We ran DFT-PBEsol on a random distribution of W on the Rh sublattice of rhodium aluminide (#221) (11.8 per 100 lattice sites, or 24% of the Rh sites) and found that its electronic density of states at the Fermi energy, N(E_F) is 0.36 states/(eV atom). When randomly placed Ru atoms on Ta sites in Ta (Im-3m) (6.0 per 100 lattice sites) is calculated with LDA on PBEsol geometries, the electronic density of states at the Fermi energy, N(E_F) is 1.1 states/(eV atom).